First-principles data

HSE06 gives monoclinic Ca1 Rb2 S4 Zn2 in C2/m an incompressibility of 31 GPa.
r2SCAN predicts that an Al-on-As substitution in orthorhombic As1 Mg1 Ru1 in Pnma (1 in 8) has a density of states N(E) averaged over approximately E$_F$ ± 0.4 eV of 0.420 states/eV per atom.
HSE06+D3(BJ) predicts that tetragonal Nb5 O2 in I4/mmm has a density of states N(E) averaged over approximately E$_F$ ± 0.4 eV of 0.418 states/eV per atom.
r²SCAN+SOC gives the (110) surface of HfTiNbSn in P4mm (12.3 Å film) a work function Φ of 4.4 eV.